First-principles data

When AlB5P6 (space group P-6m2) is calculated with PBE+D3(BJ), the ΔHf is 0.37 eV atom⁻¹.
When Ge3Si3N8 (space group P-6) (-2% biaxial strain in the (0001) plane) is calculated with DFT-PBE, the unit-cell parameter a is 7.733 Å, the unit-cell edge length c is 3.044 Å, the mass per unit volume is 4.363 g/cm3, the average nearest-neighbor distance is 1.759 Å, the shortest N–neighbor distance in the first coordination shell is 1.722 Å and the longest center-to-vertex distance in the N coordination polyhedron is 1.849 Å.